First-principles data

Within MS-B86bl, LaScPt<sub>2</sub>Zn in I-4m2, No. 119 is found to have a density of states within about 0.2 eV of the Fermi level of 0.684 states/eV per atom. The (110) facet of MgLa<sub>2</sub> in P4/mmm, No. 123 (5.3 Å film) was studied in r2SCAN, where its density of states within about 0.2 eV of the Fermi level equals 1.524 states/eV per atom. Within HSE06, the (001) facet of BaPtGa in P2<sub>1</sub>3, No. 198 (6.8 Å film) is found to have a density of states within about 0.2 eV of the Fermi level of 0.319 states/eV per atom. AuAg<sub>2</sub>SiSe<sub>4</sub> in I-42m, No. 121 was studied in BEEF-vdW, where its density of states within about 0.2 eV of the Fermi level equals 0.670 states/eV per atom. Within r2SCAN, the (010) facet of Ag<sub>2</sub>In in Pnma, No. 62 (8.4 Å film) (remark: doubtful) is found to have a density of states within about 0.2 eV of the Fermi level of 0.294 states/eV per atom. The (10-10) facet of Sc<sub>3</sub>Ru<sub>2</sub>IrAl<sub>3</sub> in P-62m, No. 189 (5.9 Å film) was studied in PBEsol, where its density of states within about 0.2 eV of the Fermi level equals 0.531 states/eV per atom. The (110) facet of Sc<sub>2</sub>RuNi in Fm-3m, No. 225 (6.7 Å film) was studied in HISS, where its density of states within about 0.2 eV of the Fermi level equals 0.395 states/eV per atom. Within HSE06, the (110) surface of Mg5Pd4Sn in P4/mmm (4.4 Å film) is found to have a density of states within about 0.2 eV of the Fermi level of 0.311 states/eV per atom.